Calculations on rhenium on a hafnium site at an I2-type (0001) stacking fault in Hf (P6₃/mmc, #194) with r²SCAN (remark: this method missed its lab check; a lower structure may be missing) yield a Δγ per 1% of sites (dilute random solution estimate) of -7.6 mJ/m².